| crystal | space group | system | expt. | functional | remark | result |
|---|---|---|---|---|---|---|
| (001) Al3Ru2 surface | I4/mmm | 21.4 Å thick film | - | GGA-PBEsol | - | WF 3.3 eV |
| (11-20) IrRu surface | P-6m2 | 5.4 Å thick film | - | GGA-PBEsol | - | density of states within about 0.2 eV of the Fermi energy 1.578 states/eV per atom |
| GeSi5C2 | R3m | (11-20) surface, 8.2 Å film | - | GGA-PBEsol | - | mean nearest-neighbour distance 2.071 Å; film thickness (nucleus to nucleus) 8.358 Å; minimum distance between any two atoms 1.810 Å |
| ordered Sc0.5Al0.5N | P4/mmm | neutral vacant N site (next to 2 Al and 4 Sc), 32-atom cell, chemical potentials of the pure elements | - | PET-OMat-S (machine-learned potential) | - | defect formation enthalpy ΔHf 3.5 eV |
| C3N2NbZr4 | Imm2 | - | - | PET-MAD-S 1.6 (machine-learned potential) | - | E_form -1.4 eV per atom |
| TaMoN2 | P-3m1 | - | - | MACE-MPA-0 (machine-learned potential) | - | mean atomic volume 11 Å³/atom |
| TaWAs2 | Pmm2 | Nb substituting for Ta, 25% Nb | - | GGA-PBE | - | density of states within about 0.4 eV of the Fermi energy 0.413 states/eV per atom |
| (100) ordered NiGe0.5Si0.5 surface | Pmn21 | 6.7 Å thick film | - | GGA-PBEsol | - | density of states within about 0.2 eV of the Fermi energy 0.435 states/eV per atom |
| (100) ordered Ge0.5Si0.5O2 surface | P21 | 4.4 Å thick film | - | PBE0@PBE | - | calculated minimum vertical band gap 7.083 eV |
| CHf2N3Nb2 | Pm | O replacing N (site 1 of 3), 16.7% O-doped, biaxial ε∥ = -0.75% in (001) (parent hex. {0001}) | - | GGA-PBEsol | - | density of states within about 0.4 eV of the Fermi energy 0.284 states/eV per atom |
| (11-20) CoNiRu surface | P3m1 | 6.5 Å thick film | - | GGA-PBEsol | - | density of states within about 0.2 eV of the Fermi energy 1.537 states/eV per atom; spin polarisation near the Fermi level -20.75 %; maximum site-projected spin moment 1.807 μ_B |
| (11-20) PbSSnTe surface | R3m | 8.8 Å thick film | - | GGA-PBE | - | ionization potential (IP) 4.6 eV |
| marcasite-type ruthenium diphosphide | - | - | - | DFT-LDA | - | calculated minimum vertical band gap 0.963 eV |
| (11-20) ordered Si0.5Ge0.25Sn0.25 surface | R3m | H-passivated thin film, t = 8.1 Å | - | GGA-PBEsol | - | distance between the slab's top and bottom atomic planes, not counting H 6.417 Å; d_min (non-H atoms only) 2.361 Å |
| lead(II) fluoride (PbF2) | P41212 | (001) slab, 6.0 Å thick film | - | r2SCAN+D3(BJ) | doubtful: it includes the strain energy of another functional's geometry | γ_surf 0.5 J/m² |
| titanium orthosilicate (TiSiO4) | C2 | P replacing O (site 4 of 5), substituted fraction x = 1/24 | - | PBEsol0 | - | calculated largest spacing between adjacent energy levels near the Fermi level 3.412 eV; calculated ε(lowest unoccupied) − ε(highest occupied) 3.412 eV; total magnetic moment per cell 1 μ_B; maximum site-projected spin moment 0.380 μ_B |
| AuCl3Rb | C2/m | - | - | GGA-PBEsol | - | electron band mass 0.20 m_0 |
| CSi2 | Imma | - | - | GGA-PBEsol | - | a-axis lattice constant 2.582 Å; unit-cell parameter b 11.64 Å; c-axis length 4.836 Å; ρ_calc 3.115 g/cm^3; mean nearest-neighbour distance 1.817 Å; minimum distance between any two atoms 1.544 Å |
| (10-10) C2TiV surface | R-3m | 5.2 Å thick film | - | PW91 | - | density of states within about 0.2 eV of the Fermi energy 0.594 states/eV per atom |
| LiHg3 | P63/mmc | - | formation enthalpy = -113 kJ/mol, or -0.2928 eV/atom | r2SCAN+D3(BJ) | doubtful: it includes the strain energy of another functional's geometry | E_form -0.2 eV per atom |
| MoSSe | Pnma | two-dimensional structure, layer number N = 1 | - | DFT-LDA | - | ionization potential (IP) 5.9 eV |
| Fe3Sn | Fm-3m | - | - | GGA-PBEsol | - | bulk modulus B0 172 GPa |
| Al6Fe | Cmcm | neutral vacant Fe site, supercell of 28 atoms, under aluminum-rich conditions | - | WC | doubtful: it includes the strain energy of another functional's geometry | defect formation enthalpy ΔHf 1.1 eV |
| Mg3RuC4 | Immm | (100) surface, 5.1 Å film | - | GGA-PBEsol | - | γ_surf 1.4 J/m² |
| CGe2Si3 | Imm2 | - | - | GGA-PBE | doubtful: it includes the strain energy of another functional's geometry | E_form 0.2 eV per atom |
| ordered Ge4.5Si12.5P | Cm | closely spaced dopants | - | r²SCAN | doubtful | pairwise interaction energy ΔE_int (positive = repulsive) -0.238 eV |
| WMo2 | Fmmm | (001) surface, 20.2 Å film | - | EAM (force field) | - | γ_surf 2.1 J/m² |
| ordered Mg0.5Zn0.5O | P3m1 | neutral vacant O site (site 5 of 6), 36-atom cell, chemical potentials of the pure elements | - | GGA-PBEsol | - | defect formation enthalpy ΔHf 5.4 eV |
| (11-20) AlAsIn2Sb2 surface | P3m1 | 8.9 Å thick film | - | GGA-PBEsol | - | mean nearest-neighbour distance 2.629 Å; film thickness (nucleus to nucleus) 7.638 Å; minimum distance between any two atoms 2.426 Å |
| (11-20) GeSi3Sn2 surface | P3m1 | H-passivated thin film, t = 8.3 Å | - | PBE+D3 | - | ionization potential (IP) 4.6 eV |
| STeW | C2/m | - | - | PBE+D3(BJ) | - | a-axis lattice constant 26.99 Å; unit-cell parameter b 3.322 Å; c-axis length 5.674 Å; conventional unit cell angle β 96.60 degrees |
| Zn5S4Se | R3m | - | - | GGA-PBE | - | a-axis lattice constant 3.886 Å; c-axis length 47.62 Å |